Crystal, Space group, System, Theory, Lattice thermal conductivity [W/(m K)], Isotopically pure lattice thermal conductivity [W/(m K)], Lattice thermal conductivity in 100 nm grains [W/(m K)], Lattice thermal diffusivity [mm²/s], Isochoric heat capacity [MJ/(m³ K)], Heat capacity weighted anharmonic linewidth percent of frequency
LaNiO₂(O₂), P1̄, at T = 300 K, r²SCAN+U, 7.2, 7.2, 5.2, 2.9, 2.48, 2.5